DFT results

| compound | symmetry | functional | result |
|---|---|---|---|
| BaSrHf2O6 | Pmm2 | DFT (PBE) | longest distance from Sr to its first shell of neighbours 2.967 Å |
| Al₃PAsBi | Imm2 | MACE-MPA-0 (machine-learned potential) | lowest optical phonon at the zone centre (negative if imaginary) 67.32 cm⁻¹ |